Simulation summary

Formula & Functional & Remark & Result \\
\hline
Ta$_2$AlC (0001) [P6$_3$/mmc]/BaSnO$_3$ (110) [Pm-3m] & r²SCAN+rVV10 & - & shortest interatomic distance across the interface 1.97 angstrom; interface dipole (ID) 0.84 eV \\
Cu (111)/rock salt-type VC (110) stack & r²SCAN+rVV10 & - & separation between the metal and substrate slabs 1.85 angstrom \\
Os (0001) [P6$_3$/mmc]/LaRh$_2$ (111) [Fd-3m] & r²SCAN+rVV10 & - & work of interfacial separation 3.39 J/m²; shortest interatomic distance across the interface 2.67 angstrom; contact potential difference Φ(Os) − Φ(LaRh$_2$) 2.45 eV \\
interface of InAs$_{0.1875}$P$_{0.8125}$ with InAs$_{0.375}$P$_{0.625}$ on a (001) InP substrate & HSE06 with spin–orbit coupling & - & band offset CBM(InAs$_{0.375}$P$_{0.625}$) − CBM(InAs$_{0.1875}$P$_{0.8125}$) -0.087 eV; band offset VBM(InAs$_{0.1875}$P$_{0.8125}$) − VBM(InAs$_{0.375}$P$_{0.625}$) -0.123 eV; calculated band gap E$_g$ of InAs$_{0.1875}$P$_{0.8125}$ 1.166 eV; calculated band gap E$_g$ of InAs$_{0.375}$P$_{0.625}$ 0.956 eV \\
CuZn (110)/anti-CdI2-type Ta$_2$C (01−11) stack & r²SCAN+rVV10 & - & work of separation (WoS) 3.07 J/m²; adhesion energy W$_{ad}$ (capped at twice the metal's surface energy) 3.07 J/m²; equilibrium contact angle 26 °; separation between the metal and substrate slabs 2.13 angstrom \\
Zr$_2$Cu–Ge (110) interface & r²SCAN with HSE06 band edges & this method failed its lab check & n-type Schottky barrier 0.53 eV; p-type Schottky barrier 0.12 eV \\
film of HfZrO$_4$ (001) [P2$_1$] [ferroelectric hafnia (100)] on CaZnF$_4$ (001) [I4$_1$/a] & r²SCAN+rVV10 with HSE06 band edges & - & band offset VBM(HfZrO$_4$) − VBM(CaZnF$_4$) 1.93 eV; band offset CBM(HfZrO$_4$) − CBM(CaZnF$_4$) -0.17 eV \\
a-Ta$_{0.9}$Nb$_{0.1}$O$_{2.14}$N$_{0.24}$ in contact with WSe$_2$ monolayer & DFT-r2SCAN & a learned potential made the glass; this method failed its lab check & gate insulator density ρ$_{ins}$ 6.712 g cm⁻³; gate dielectric optical permittivity ε$_{opt}$ 4.396 \\
film of MoS$_2$ (0001) [R3m] on RuAs$_2$ (001) [Pnnm] & r²SCAN+rVV10 with HSE06 band edges & - & band offset VBM(MoS$_2$) − VBM(RuAs$_2$) -0.16 eV; band offset CBM(MoS$_2$) − CBM(RuAs$_2$) 0.25 eV \\
NbO–Si (111) interface & DFT-r2SCAN & - & interfacial energy per unit area (γ$_{int}$) -0.74 J/m² \\
HfIr$_3$ (100) [Pm-3m]/BN (0001) [P6$_3$/mmc] & r²SCAN+rVV10 & this method failed a lab check: work of separation & work of interfacial separation 0.68 J/m² \\
Cu$_3$Au (111)/Ti-terminated orthorhombic perovskite-type CaTiO$_3$ (010) stack & r²SCAN+rVV10 & this method failed a lab check: a work of adhesion's change between two substrates & work of separation (WoS) 1.00 J/m²; adhesion energy W$_{ad}$ (capped at twice the metal's surface energy) 1.00 J/m²; equilibrium contact angle 113 ° \\
AgInSe$_2$ (110) [I-42d] contacted by Sn (110) [I4$_1$/amd] & r²SCAN+rVV10 with HSE06 band edges & this method failed a lab check: a barrier's change between two metals on one substrate & n-type Schottky barrier -0.14 eV; p-type Schottky barrier 1.03 eV \\
film of Zn$_2$SnO$_4$ (001) [Imma] [spinel (100)] on MnO (100) [Fm-3m] & r²SCAN+rVV10 with HSE06 band edges & - & band offset VBM(Zn$_2$SnO$_4$) − VBM(MnO) -1.07 eV; band offset CBM(Zn$_2$SnO$_4$) − CBM(MnO) -1.26 eV \\
amorphous Sc2O3 on InGaAs2 & dielectric-dependent PBE0 & a learned potential made the glass; this method failed its lab check & calculated band gap of the dielectric 5.777 eV \\
Amm2 BaTiO3(010) on R-3m KBiS2(10-14) & r²SCAN+rVV10 & - & work of interfacial separation 0.57 J/m²; shortest interatomic distance across the interface 2.28 angstrom; interface dipole (ID) -0.05 eV \\
Fe (110)/rock salt-type ZrN (001) stack & r²SCAN+rVV10 & - & work of separation (WoS) 3.19 J/m²; adhesion energy W$_{ad}$ (capped at twice the metal's surface energy) 3.19 J/m²; equilibrium contact angle 83 °; separation between the metal and substrate slabs 2.31 angstrom \\
interface of InAs with GaAs$_{0.125}$Sb$_{0.875}$ on a (001) InP substrate & HSE06 with spin–orbit coupling & - & band offset CBM(GaAs$_{0.125}$Sb$_{0.875}$) − CBM(InAs) 0.941 eV; band offset VBM(InAs) − VBM(GaAs$_{0.125}$Sb$_{0.875}$) -0.600 eV; calculated band gap E$_g$ of InAs 0.319 eV; calculated band gap E$_g$ of GaAs$_{0.125}$Sb$_{0.875}$ 0.659 eV \\
interface of PbHfO$_3$ with KNbO$_3$ on a (001) PbHfO$_3$ substrate & a dielectric-dependent hybrid with spin–orbit coupling & this method failed a lab check: barrier for electrons & band offset CBM(KNbO$_3$) − CBM(PbHfO$_3$) -1.284 eV \\
crystalline NbYC$_2$ deposited on a-HfO$_2$, interfacial oxygen 2 nm⁻² & DFT-r2SCAN & a learned potential made the glass; this method failed its lab check & effective work function (EWF) 3.432 eV \\
TaPt3 on Si(110) & DFT-r2SCAN & - & interfacial energy per unit area (γ$_{int}$) 0.26 J/m² \\
Co–ZnTe (001) interface & r²SCAN with HSE06 band edges & this method failed a lab check: a barrier's change between two contacts on one III–V crystal; this method failed a lab check: a barrier's change between two nitrides or other such compounds on Si or Ge & n-type Schottky barrier 1.70 eV; p-type Schottky barrier 0.26 eV \\
DyH$_2$ (111) [Fm-3m]/YNbO$_4$ (22-1) [C2/c] & r²SCAN+rVV10 & - & shortest interatomic distance across the interface 2.09 angstrom; interface dipole (ID) -0.62 eV \\
Sr–Si (001) interface & DFT-r2SCAN & - & interfacial energy per unit area (γ$_{int}$) -0.51 J/m² \\